[r2SCAN+rVV10] EtNH2 adsorbed on bare monoclinic HfO2(-111), coverage 0.76 per nm², intact: d_min(N_ads-Hf_surf) = 2.34 Å, minimum H-bond length, adsorbate N-H···O (H···acceptor distance) = 1.90 Å, maximum change in N–H bond length upon adsorption = 0.024 Å, maximum change in C–N bond length upon adsorption = 0.015 Å